The reaction O-H* + WCl5 → O-WCl4* + HCl (first ligand exchange) on hydroxylated α-Al2O3 substrate, (0001) face, bridging OH site density 15.3 nm⁻² (A = 1.37 nm² per surface cell) was studied in r²SCAN+rVV10 (remark: the saddle covers only part of the step), where its d(H–Cl) at the TS (bond formed) equals 2.05 angstrom, its d(W–O) at the TS (bond formed) equals 1.83 angstrom, its transition-state interatomic distance of the O–H bond broken in the reaction equals 0.99 angstrom, its transition-state interatomic distance of the W–Cl bond broken in the reaction equals 2.43 angstrom and its lower bound on the imaginary frequency of the transition state equals 725 1/cm.